DFT results

- V2GaN in P6_3/mmc, no. 194, under uniaxial strain of -2% in the [0001] direction: DFT-PBE volume 11.8 Å³ per atom
- CdZn4Te5 in I-4m2, +1% biaxial strain in the (001) plane: MACE-MPA-0 (machine-learned potential) volume 31.4 Å³ per atom